{"compound": "NO on bare NiSi(010), Miller indices referred to the Pnma cell with b as the short axis", "system": "coverage 0.89 per nm², intact", "method": "RPBE", "remark": "the thin slab distorts; the surface is metastable, as it has a lower form; at best metastable, as a reacted form is lower in r2SCAN+rVV10", "shortest bond from adsorbate O to surface Si [Å]": 1.73}